Computed values

Ba4AsSe2Br (P2/m) by PET-MAD-S 1.6+D3(BJ) (machine-learned potential) => modulus of rigidity (Hill average) 20.81 GPa, Young's modulus (Voigt–Reuss–Hill average) 52.24 GPa, Poisson's ratio (Hill) 0.255, longitudinal wave speed cL in a polycrystal 3.599 km s⁻¹, speed of sound (shear waves, polycrystal) 2.064 km s⁻¹, Debye temperature from elastic wave velocities 205.5 K
WTi3Si2Ge2 (Pmmm, orthorhombic) by HSEsol => computed energy band gap 0.00 eV
La2SH4 (R-3m) by PET-OMat-S+D3(BJ) (machine-learned potential) => bulk elastic modulus 75 GPa
GaAl3N3P (Cm, monoclinic) by HISS => average volume per atom 12.6 A^3/atom